compound & symmetry & system & theory & calculated band gap E$_{g}$ [eV] \\
\hline
Ir$_{2}$TeSeF$_{2}$ & P3m1 & 1/1 superlattice & HSE06+D3 & 1.92 \\
ZrTaNbN & P2$_{1}$/m & 2/2 superlattice & PBEsol & 0.00 \\
Mg2SeS & Pmc21 & 1 + 1 superlattice & GLLB-SC & 5.58 \\
Y$_{2}$Co$_{3}$RuSi$_{4}$ & P$\bar{4}$m2 & - & r2SCAN & 0.00 \\